First-principles data

Ruddlesden-Popper Sr4Hf3O10, stress-free, space group P21/c, the ideal Ruddlesden-Popper cell's axes a ≤ b by DFT (LDA) (remark: the same calculation in PBEsol on the r2SCAN+rVV10 structure missed its lab check; the Ruddlesden-Popper cell can't hold tilts that may lower it) → ε∞ along a 4.30, electronic dielectric constant ε∞ along b 4.30, ε∞ along c 4.27
gaseous AlMeCl2(PH3) by PBE0-D3(BJ) → Al-C internuclear separation (center-ligand) 1.939 Å, Al-Cl internuclear separation (center-ligand) 2.130 Å, Al-P internuclear separation (center-ligand) 2.517 Å, IAO charge on the central Al 0.91 e, central-atom Al charge from Bader charge analysis 2.36 e
neutral Zn atom interacting with a neutral W atom in vacuum, spin treatment: unrestricted, state: lowest found by scalar-relativistic MP2 (remark: unlike r2SCAN's) → number of spin-up minus spin-down electrons with the atoms 1.2 Å apart 4
α-AlF3(01-12) at its fivefold-coordinated site, ligand transfer F* + BBr3 → Br* + BFBr2, which hands Br to a top Al atom (originally bonded to 5 F), 1.92 nm² surface cell by rev-vdW-DF2//r²SCAN+rVV10 (remark: not checked against measurements; the ligand ends on another atom) → ΔEr from isolated reactants to desorbed products -0.26 eV, E_des of the gaseous product 0.78 eV
an isolated pair of neutral Na and Rh atoms, lowest electronic state found, classical scattering by the repulsive part of the potential, by centre-of-mass energy by scalar-relativistic PBE0 (remark: not checked against measurements) → transport cross-section σtr at E = 100 eV 3.34 Å², transport cross-section σtr at E = 300 eV 1.98 Å², transport cross-section σtr at E = 1000 eV 0.983 Å², transport cross-section σtr at E = 3000 eV 0.466 Å²
ZrN [Fm-3m], C migration by the interstitial mechanism, at rest C takes a site of N and pushes that atom out by RPBE + harmonic transition-state theory on rescaled r²SCAN geometries and vibrations (remark: not checked against measurements; most of the impurity would be trapped at vacancies, so a measured diffusivity would be lower) → log10 of the diffusion coefficient in m²/s at 100 °C -34.7, log10 of the diffusion coefficient in m²/s at 400 °C -22.3, log10 of the diffusion coefficient in m²/s at 800 °C -16.5, Arrhenius activation energy Ea of diffusion at 400 °C 2.06 eV, log₁₀[D₀/(m² s⁻¹)] at 400 °C -6.8
neutral Ca atom interacting with a neutral Br atom in vacuum, head-on approach along the lowest potential curve found, at the stated c.m. energy by scalar-relativistic MP2 (remark: not checked against measurements) → apsis of the collision at 1 eV 1.907 Å, apsis of the collision at 3 eV 1.825 Å, apsis of the collision at 10 eV 1.640 Å, apsis of the collision at 30 eV 1.386 Å, apsis of the collision at 100 eV 1.062 Å, apsis of the collision at 300 eV 0.793 Å
non-crystalline Al2O3 with 7.2 surface OH groups per square nanometer, reaction [C4H4N]* + MoO2Cl2 → Cl* + [C4H4N]MoO2Cl at a full inhibitor layer of pyrrole (bound by pyrrole + OH* → C4H4N* + H2O; 2.7 per nm²), less one molecule per cell,, 1.11 nm² surface unit cell, gas-phase pressure of 10 Pa by transition-state theory on HSE06-D3(BJ)//r²SCAN+rVV10 (remark: not checked against measurements; from a constrained structure, not a true saddle; one patch of a glass that a learned potential made; the slab has a lower form; with estimated vibrations) → log k (base 10, k in s⁻¹) for the surface reaction from the adsorbed state at 400 °C 3.1
2×1-reconstructed Si(001), otherwise Br-terminated, reaction GeH4(g) → GeH3* + H* (dissociative adsorption) at the two atoms of one dimer (bare Si and bare Si), 2.36 nm² surface cell by HSE06-D3(BJ)//r²SCAN+rVV10 with a CCSD(T) cluster correction (remark: r2SCAN+rVV10 missed its lab check on barriers) → activation barrier from the adsorbed state 0.37 eV, transition-state energy relative to the separated reactants -0.21 eV, activation energy of the reverse reaction 2.31 eV
cubic CoSi2 (100) surface [Fm-3m, cubic], outer planes as cut: Si2/Co/Si2/Co at depths of 0.0/1.3/2.7/4.0 Å by rev-vdW-DF2 (remark: not checked against measurements) → surface energy per unit area (at mid-range chemical potentials) 1.99 J/m^2, surface energy per unit area (Si-poor limit) 2.08 J/m^2, surface energy per unit area (Si-rich limit) 1.89 J/m^2
bare Pt(111), reaction Ru(tmm)(CO)3 → Ru(tmm)(CO)2* + CO* (Ru(tmm)(CO)3 = tricarbonyl(trimethylenemethane)ruthenium), 1.07 nm² cell by RPBE//r²SCAN+rVV10 (remark: r2SCAN+rVV10 missed its lab check on barriers; its electronic state is in doubt; the adsorbed molecule has a nearly broken bond) → Ea from the adsorbed state 0.25 eV
free-standing Hf0.5Zr0.5O2 slab (parent phase: monoclinic P21/c, orientation: (010), cation layers: 5), Hf planes alternating with Zr planes, no capping or adsorbates by r²SCAN+rVV10 (remark: not checked against measurements; it may have no barrier to the lower form; only metastable) → size of the in-plane polar shift between the cation and anion sublattices in the middle of the film 0.043 Å, mid-film cation–anion polar displacement (out-of-plane magnitude) 0.015 Å